## FeCo4Al3 in P4/mmm
DFT-PBEsol results
electronic density of states near the Fermi level (within about 0.4 eV): 0.504 states/eV per atom
spin polarization near the Fermi level: -5.80 %
maximum atom-resolved spin moment: 2.810 Bohr magnetons

## La₂Fe₂P₂N(110) in C2/m, #12, 10.4 Å thick layer
DFT-r2SCAN results
surface formation energy: 1.4 J m⁻²

## ZnBr₂ (zinc bromide) in I4̄2d, #122, (110) facet, 6.1 Å thick layer
DFT (LDA) results
remark: doubtful: it includes the strain energy of another functional's geometry
surface formation energy: 0.4 J m⁻²

## ScNi₂B₂C (scandium nickel borocarbide), film with its surfaces parallel to the (100) planes, thickness: approx. 8 Å, indexing: ordered cell, substitution: Cu for outermost Ni
DFT-PBEsol results
electronic density of states near the Fermi level (within about 0.2 eV): 0.567 states/eV per atom
spin polarization near the Fermi level: 11.04 %
maximum atom-resolved spin moment: 0.106 Bohr magnetons

## PdNi₂B(001) in Cmcm, #63, 13.3 Å thick layer
DFT-HSE06 results
WF: 4.1 eV

## 3R-copper indium oxide, substitutional As impurity at the O site, 1 out of 14
DFT-PBEsol results
ΔE_sub: 5.1 eV

## Pt₂GaSi(001) in P2₁/m, #11, 18.7 Å thick layer
DFT-HSE06 results
electronic density of states near the Fermi level (within about 0.2 eV): 0.243 states/eV per atom

## V2MoFe in Fm-3m, (110) surface, 4.1 Å film
DFT (LDA) results
electronic density of states near the Fermi level (within about 0.2 eV): 1.358 states/eV per atom